- gallium nitride, silicon-nitrogen pair (Si_Ga–N_i), charge +1, Cs symmetry, local vibrational mode: the 9th highest of 11, in a phonon gap: r2SCAN angle of the motion from the c axis (for the defect's Si) 67 degrees